Computed values

| Formula | Symmetry | Case | Theory | Remark | Result | observed |
|---|---|---|---|---|---|---|
| AgNaSn$_{2}$Cl$_{6}$ | No. 146 | - | r²SCAN | - | m$_{e}$* 1.11 m₀ | - |
| Zr$_{4}$Si$_{2}$CN | No. 164 | -2.25% biaxial (0001) strain at constant perpendicular cell length | HSE | - | density of states within about 0.2 eV of the Fermi energy 0.272 states/eV per atom; E$_{strain}$ 19.54 meV per atom; mean in-plane stress (negative in compression) -9.340 GPa | - |
| Sr$_{5}$CaO$_{6}$ | No. 12 | - | GGA-PBEsol | - | atomic volume 16 Å³/atom | - |
| Sc6As2PSe3 | C2/m | +1.2% uniaxial strain along [100] | r²SCAN | - | density of states within about 0.4 eV of the Fermi energy 0.406 states/eV per atom; E$_{strain}$ 1.340 meV per atom; uniaxial tensile stress (negative in compression) 1.792 GPa | - |
| TiNbSiC | No. 187 | - | r²SCAN | - | density of states within about 0.2 eV of the Fermi energy 0.524 states/eV per atom | - |
| CaCrMnP$_{2}$ | No. 119 | (100) in-plane biaxial strain of -3% | PET-OMat-S (machine-learned potential) | - | lowest q = 0 optical phonon frequency ν$_{opt}$ (minus sign if imaginary) 195.0 cm^-1 | - |
| ordered Cd$_{0.5}$Hg$_{0.5}$O | No. 122 | - | GGA-PBEsol | - | lowest q = 0 optical phonon frequency ν$_{opt}$ (minus sign if imaginary) 32.90 cm^-1 | - |
| CdAgCu | I4mm | - | GGA-PBEsol | - | atomic volume 16 Å³/atom | - |
| MAX-phase Zr$_{2}$InN | - | (0001) in-plane biaxial strain of +1.5% | LDA | - | computed band gap 0.0 eV | - |
| ZrTi$_{5}$W$_{2}$Zn$_{4}$ | No. 139 | - | HSE | - | computed band gap 0.0 eV | - |
| Zr$_{3}$MoRu$_{2}$ | No. 123 | - | PET-OMAD-S (machine-learned potential) | - | lowest q = 0 optical phonon frequency ν$_{opt}$ (minus sign if imaginary) 76.22 cm^-1 | - |
| ordered Hf$_{0.5}$Zr$_{0.5}$O$_{2}$ | No. 59 | 2/2 superlattice | GGA-PBEsol | - | atomic volume 11 Å³/atom | - |
| SrLa2S2F4 | I4/mmm | -1% biaxial strain in the (001) plane | HSE | without LO-TO splitting | highest optical phonon frequency at Γ 382 cm^-1 | - |
| wurtzite cadmium sulfide | - | uniaxial strain ∥ [0001]: -1% | r²SCAN | - | lowest q = 0 optical phonon frequency ν$_{opt}$ (minus sign if imaginary) 42.07 cm^-1; one-third of the trace of the high-frequency dielectric tensor 5.397; directionally averaged long-wavelength refractive index 2.323 | unstrained CdS (P63mc): electronic permittivity = 5.3; unstrained CdS (wurtzite, P63mc): refractive index = 2.529 |
| Au$_{2}$InO$_{4}$ | No. 88 | at the lattice parameters of Cu$_{2}$InO$_{4}$ | GGA-PBEsol | - | density of states within about 0.4 eV of the Fermi energy 0.407 states/eV per atom | - |
| NiSn | P63/mmc | +1.5% uniaxial strain along [0001] | HSE | without LO-TO splitting | highest optical phonon frequency at Γ 251 cm^-1 | - |